{"compound": "CdGa4Sb4S", "space_group": "No. 160", "method": "HSE06+D3", "volume [Å³/atom]": 27.1}